DFT results

Compound, Space group, System, Functional, Remark, Result
FeAl10Mo9O30, P1, -, r²SCAN+U, -, theoretical density 4.68 g/cm3; ΔE vs. competing phases 94 meV/atom
ZnWO4, P2/c, -, r²SCAN+rVV10, -, energy gain upon hole self-trapping 0.35 eV; self-trapped hole level depth 1.42 eV
Ca1 Mg4 N4 Sr1, "C2/m, monoclinic", -, HSE06, -, average volume per atom 14 Å³ per atom
Ca2 La1 Mn2 O7, "Cmc21, orthorhombic", -, r2SCAN, -, theoretical density 5.17 g/cm3; ΔE vs. competing phases 2 meV/atom; energy of cohesion 5.78 eV per atom; DOS at the Fermi level 0.05 per eV per atom
C2 Gd1 K1 O6, "C2/c, monoclinic", (22-1)-oriented surface, r2SCAN, -, surface energy per unit area 0.5 J/m²
Ge3 Hf1 O8, "P-3m1, trigonal", -, PBEsol, -, calculated band gap 3.2 eV
Cu6 O8 Sn1, "Fm-3m, cubic", (331)-oriented surface, r²SCAN+U, -, surface energy per unit area 1.1 J/m²
olivine-type Ca2GeS4, -, (010)-oriented surface, r2SCAN, -, surface energy per unit area 0.7 J/m²
Cu1 K2 O8 V2, "Pc, monoclinic", -, r²SCAN+U, -, theoretical density 2.95 g/cm3; ΔE vs. competing phases 70 meV/atom
GeSi7C8, P3m1, -, DD-r²SCANH with spin-orbit coupling, -, calculated band gap 3.2 eV
Ag1 As4 In1 Si2, "I-4, tetragonal", -, r2SCAN, -, hydrogenic donor binding energy 3.3 meV; donor Bohr radius 136.5 angstrom; effective static dielectric constant seen by a point charge 16.0
Li1 Nb3 O8, "P21/c, monoclinic", -, r2SCAN, -, E_form -2.9 eV per atom
Ag3NiF6, P21/c, -, r²SCAN+U, -, E_form -1.6 eV per atom
Cd2 In1 Li1 S4, "P2/m, monoclinic", "(001)-oriented surface, atoms: relaxed in HSE06", "HSE06, as a correction to r²SCAN+rVV10", -, HSE06 depth of the valence band maximum below the vacuum level 7.29 eV; EA (HSE06) 4.92 eV
CrB-type ScSi, -, -, PBEsol, -, shear modulus μ 74 GPa; E 182 GPa
RbMoReO7, Cmc21, (010) surface, r²SCAN+U+rVV10, -, surface energy per unit area 0.2 J/m²
Ra2P, I4/mmm, (001) surface, r²SCAN+D4, perhaps lowered by a distortion, surface energy per unit area 0.2 J/m²
Ba1 Be1 H3 N1, "Pnma, orthorhombic", -, r2SCAN, -, E_form -0.7 eV per atom
Li1 O6 Sb1 W1, "P-421m, tetragonal", -, r2SCAN, -, shear modulus μ 72 GPa; E 181 GPa
Mn2 Se6 Ta1, "C2/m, monoclinic", -, r²SCAN+rVV10, -, maximum magnetic moment on an individual atom 3.50 μ_B; magnetization 0.40 T; abs((N_↑ − N_↓)/(N_↑ + N_↓)) at E_F 77 %; E(lowest non-FM order) − E(FM) 19 meV per magnetic atom
Os3 Si4 W1 Y2, "C222, orthorhombic", neutral V_Y, r2SCAN, -, vacancy-induced Δμ_tot 0.00 μ_B
As2 Bi1 Pd7, "I4/mmm, tetragonal", -, r2SCAN, -, theoretical density 10.76 g/cm3; ΔE vs. competing phases 21 meV/atom; energy of cohesion 4.00 eV per atom; DOS at the Fermi level 0.52 per eV per atom
GaSiSe, P63mc, -, HSE06, -, calculated band gap 1.6 eV
Cu6 Fe1 Ni8, "P-3m1, trigonal", -, r2SCAN, the magnetic order is undecided, maximum magnetic moment on an individual atom 2.90 μ_B; magnetization 0.00 T; abs((N_↑ − N_↓)/(N_↑ + N_↓)) at E_F 0.00 %; E(lowest non-FM order) − E(FM) 0.0 meV per magnetic atom